B1 cesium iodide by PBE+D3(BJ) -> theoretical bandgap energy 4.0 eV; vs experimental value: CsI (B2 (CsCl-type), Pm-3m): band gap = 6.3 eV
Ta2SiSe2, two-dimensional crystal by PBE+rVV10L -> work function 4.8 eV
ordered Cd0.75Zn0.25S in P-43m, cubic, at 3 GPa by PET-MAD-S 1.6 (machine-learned potential) -> atomic volume 23 A^3/atom
CeP in Fm-3m by SevenNet-l3i5 (machine-learned potential) (remark: without LO-TO splitting) -> highest phonon wavenumber at q = 0 (without LO–TO splitting) 214 cm-1
Cd3ZnSe4 in P21, +0.5% uniaxial strain along [001] by PBEsol -> harmonic mean of the directional hole effective masses 0.183 m_e, E(ε) − E(0) 0.057 meV/atom, tension-positive uniaxial stress 0.243 GPa
MgPbO3 in R3c, rhombohedral by MACE-MPA-0 (machine-learned potential) -> lowest Γ-point phonon frequency excluding acoustic modes (imaginary reported as negative) 118.0 cm-1
LaMnRuSi2 in I-4m2, tetragonal, under uniaxial strain of +3% in the [100] direction, other dimensions fixed by PBEsol -> density of electronic states g(E) within roughly 0.2 eV on either side of the Fermi level 0.511 states/eV per atom, spin polarization near the Fermi level -8.69 %, largest local spin magnetic moment μ_spin 2.479 μ_B, E(ε) − E(0) 10.26 meV/atom, tension-positive uniaxial stress 6.428 GPa
TiMo3Al2C2 in P3m1, trigonal by PBEsol (remark: doubtful: the k-mesh, or the interpolation on it, may be too coarse) -> density of electronic states g(E) within roughly 0.2 eV on either side of the Fermi level 0.372 states/eV per atom